- LiYPo2 [R-3m]: r²SCAN computed E_gap 1.15 eV
- GaAl3P2As2 [C2]: HSE06 computed E_gap 1.93 eV
- Sr2GaTe4 [P2_1/m]: optB88-vdW computed E_gap 0.00 eV
- Na2AgBi3ZrS8 [C2/m]: r²SCAN computed E_gap 1.35 eV
- Ge2Te [Cmcm]: HSE12s computed E_gap 0.00 eV
- CsCl-type LaAs: rev-vdW-DF2 computed E_gap 0.00 eV
- RbZnAs [P6_3/mmc]: LDA (remark: doubtful: the gap is so narrow that the bands may be crossed or inverted) computed E_gap 0.02 eV
- Sr3Bi2O4Te2 [R-3m]: HSE06+D3(BJ) computed E_gap 1.29 eV
- Ca3HfTiO7 [I4mm], at 4 GPa: TASK computed E_gap 2.69 eV
- NaLuSe2 [R-3m], constrained to the NaGdSe2 lattice: HSE06 computed E_gap 3.06 eV
- WRu2Zn [P4/mmm], constrained to the WCo2Zn lattice: LDA computed E_gap 0.00 eV
- SnSi8C [R3m], under uniaxial strain of -2.4% in the [11-20] direction: HSEsol computed E_gap 0.00 eV
- Ag3CuBr8 [R-3m], at 4 GPa: OFR2 computed E_gap 0.00 eV
- CrNi6Sn [P4/mmm]: MS0 computed E_gap 0.00 eV
- Ti4CoPt [P4/mmm]: MS0 computed E_gap 0.00 eV
- Zn6S2Te3Se [P1], at 4 GPa: BEEF-vdW computed E_gap 1.44 eV